First-principles data

r2SCAN meta-GGA run on H interstitial (H_i) near the interface, nitrided SiO₂ on 4H-SiC polar faces, d = 3.5 Å into a-SiO₂ from interface #1, 4H-SiC(0001) (Si face)/SiO₂ (nitrided), CN = 1 (to O) for q = +1, CN = 1 (to Si) for q = -1 (remark: one site in one model; a metastable level in HSE06; its depth differs with its charge; the same calculation in HSE06 missed its lab check) finished: transition level above valence band of 4H-SiC (+1/0) = 2.48 eV